Computed values

Q: What does r²SCAN+rVV10 give for an YB6 (111)/TaN (10-10) [P-62m] stack?
A: The work of separation is 3.63 J/m2, the d_min (film–substrate) is 1.57 Å and the contact potential difference Φ(YB6) − Φ(TaN) is 0.19 eV.

Q: What does DFT-r2SCAN give for crystalline Mg on an a-Al2O3 substrate (remark: a learned potential made the glass; this method failed its lab check)?
A: The eWF is 3.284 eV.

Q: What does r²SCAN+rVV10 give for Fm-3m PtIn2(110) on Fm-3m YPo(100)?
A: The work of separation is 1.32 J/m2, the d_min (film–substrate) is 2.72 Å and the contact potential difference Φ(PtIn2) − Φ(YPo) is 1.14 eV.

Task: estimate the r²SCAN with HSE06 band edges result for Hf on an a-Al2O3 substrate (remark: a learned potential made the glass; doubtful).
Answer: p-type SBH 4.826 eV

Task: estimate the HSE06 + SOC result for In0.25Al0.4375Ga0.3125N/InGaN (In content 25%), strained to ZnO (0001).
Answer: CBO (In0.25Ga0.75N relative to In0.25Al0.4375Ga0.3125N) -0.423 eV, calculated E_g(In0.25Al0.4375Ga0.3125N) 2.896 eV and calculated E_g(In0.25Ga0.75N) 2.291 eV

Q: What does DFT-r2SCAN give for crystalline Ti3TaC4 on an a-ZrO2 substrate, with 7 O/nm² at the interface (remark: a learned potential made the glass; this method failed its lab check)?
A: The eWF is 3.779 eV.

Q: What does r²SCAN+rVV10 give for an In2Ge2O7 (111)/CdCN2 (11-20) stack?
A: The work of separation is 1.20 J/m2, the d_min (film–substrate) is 1.88 Å and the dipole potential step across the interface is 0.72 eV.

Q: What does HSE06 + SOC give for InAlAs (In content 18.75%)/GaAs, strained to GaAs (001)?
A: The CBO (GaAs relative to In0.1875Al0.8125As) is -0.142 eV, the VBO (In0.1875Al0.8125As relative to GaAs) is -0.402 eV, the calculated E_g(In0.1875Al0.8125As) is 1.848 eV and the calculated E_g(GaAs) is 1.304 eV.

Q: What does r²SCAN+rVV10 give for Fm-3m ZrO2(110) on Pbca HfO2(011)?
A: The work of separation is 2.30 J/m2, the d_min (film–substrate) is 1.94 Å and the dipole potential step across the interface is -0.61 eV.

Q: What does r²SCAN+rVV10 give for a GdAlO3 (100)/SiO2 (110) [I-42d] stack?
A: The d_min (film–substrate) is 1.62 Å and the dipole potential step across the interface is -3.30 eV.

Task: estimate the r²SCAN+rVV10 result for a hexagonal BN (0001)/NaMgAs (001) stack.
Answer: work of separation 0.28 J/m2, d_min (film–substrate) 2.82 Å and dipole potential step across the interface -0.25 eV

Task: estimate the r²SCAN with HSE06's opening result for a-SiO2/largely crystalline HfO2 with a dipole layer of mixed oxide, 50% Sc plus 50% Tc (remark: a learned potential made the glass).
Answer: calculated slab E_g 2.061 eV

Q: What does DFT-r2SCAN give for the α-FeSi2/AlGaN2 (0001) interface?
A: The γ_int is 1.11 J/m2.

Task: estimate the r²SCAN+rVV10 with HSE06 band edges result for a film of Te (10-10) on Si (100).
Answer: VBO (Te relative to Si) 0.42 eV and CBO (Te relative to Si) -0.29 eV

Q: What does DFT-r2SCAN give for an interstitial fluorine atom at the interface of SiO2 grown on (001)-oriented Si0.5Ge0.5 (areal density 1.62 × 10¹⁴ cm⁻²) (remark: another sort of site lies lower; a lone dopant may differ; an idealized interface; this method failed its lab check)?
A: The ΔE_seg (Si0.5Ge0.5 bulk → interface) is -1.67 eV.

Q: What does r²SCAN with HSE06 band edges give for Mg3Hf on amorphous HfO2 (remark: a learned potential made the glass; doubtful)?
A: The p-type SBH is 4.557 eV.